Computed values

Q: What does rev-vdW-DF2 give for an ordered monolayer of the carboxylic acid C13H23F3O2 (R-COOH → RCOO* + ½ H2, R = 12,12,12-trifluorododecyl) on clean (100) facet of TiN (areal density 4.48 nm⁻², 2-molecule supercell)?
A: The tail gauche bond count is 0 per cell, the mean count of surface attachment bonds is 2 per molecule and the mean bond length between adsorbate O and surface Ti is 2.08 Å.

Task: estimate the rev-vdW-DF2 result for an ordered monolayer of the sulfonic acid C12H26O3S (R-SO3H → RSO3* + ½ H2, R = dodecyl) on clean Al(111) (areal density 3.63 nm⁻², 1-molecule supercell).
Answer: tail gauche bond count 0 per cell, mean count of surface attachment bonds 2 per molecule and mean bond length between adsorbate O and surface Al 1.94 Å

Q: What does rev-vdW-DF2 give for an ordered monolayer of the carboxylic acid C12H22O2 (R-COOH → RCOO* + ½ H2, R = undec-10-enyl) on clean Co(0001) (areal density 3.81 nm⁻², 1-molecule supercell)?
A: The tail gauche bond count is 0 per cell, the mean count of surface attachment bonds is 2 per molecule and the mean bond length between adsorbate O and surface Co is 1.98 Å.

Task: estimate the rev-vdW-DF2 result for an ordered monolayer of the sulfonic acid C18H38O3S (R-SO3H → RSO3* + H*, R = octadecyl, H* on a surface anion) on bare tetragonal SrTiO3(001), SrO-ended (areal density 4.95 nm⁻², 3-molecule supercell).
Answer: tail gauche bond count 0 per cell, mean count of surface attachment bonds 3.67 per molecule and mean bond length between adsorbate O and surface Sr 2.70 Å

Task: estimate the rev-vdW-DF2 result for an ordered monolayer of the alkyne C14H26 (R-C≡CH → RCC* + ½ H2, R = dodecyl) on bare Au(111) (4.58 molecules per nm², 1 per cell) (remark: without the herringbone reconstruction).
Answer: tail gauche bond count 0 per cell, mean count of surface attachment bonds 3 per molecule and mean bond length between adsorbate C and surface Au 2.28 Å

Task: estimate the rev-vdW-DF2 result for an ordered monolayer of the carboxylic acid C13H23F3O2 (R-COOH → RCOO* + H*, R = 12,12,12-trifluorododecyl, H* on a surface anion) on (001) face of bare monoclinic HfO<sub>2</sub> (areal density 3.79 nm⁻², 1-molecule supercell) (remark: includes a rearrangement of the surface).
Answer: tail gauche bond count 0 per cell, mean count of surface attachment bonds 3 per molecule and mean bond length between adsorbate O and surface Hf 2.34 Å

Task: estimate the rev-vdW-DF2 result for an ordered monolayer of the carboxylic acid C7H5F9O2 (R-COOH → RCOO* + ½ H2, R = 1H,1H,2H,2H-perfluorohexyl) on bare Ag(111) (3.47 molecules per nm², 1 per cell).
Answer: tail gauche bond count 0 per cell, mean count of surface attachment bonds 3 per molecule and mean bond length between adsorbate O and surface Ag 2.37 Å

Task: estimate the rev-vdW-DF2 result for an ordered monolayer of the silanetriol C11H27NO3Si (O-H* + R-Si(OH)3 → O-Si(OH)2R* + H2O, R = 11-aminoundecyl) on β-Si<sub>3</sub>N<sub>4</sub>(0001) with OH at 6.0 × 10¹⁴ cm⁻² and NH at 6.0 × 10¹⁴ cm⁻² (areal density 2 nm⁻², 1-molecule supercell) (remark: the silanes aren't cross-linked).
Answer: tail gauche bond count 0 per cell, mean count of surface attachment bonds 1 per molecule and length of the bond between the molecule's silicon atom and the surface oxygen atom 1.67 Å